Crystal & Space group & System & Theory & Result \\
\hline
triclinic Ni2O5Sc2 & #2 & - & r²SCAN+U & calculated band gap Eg 3.1 eV \\
cubic Fe4MoTi3 & #229 & double counting: fixed, bands: pbesol, kelvin: 600 & PBEsol+DMFT at 600 K with a fixed double counting & spectral weight on magnetic ions normalised to the total at the poorer edge of the DMFT energy gap, assigned 0 if there is no gap or a broad band sets it 0.00 % \\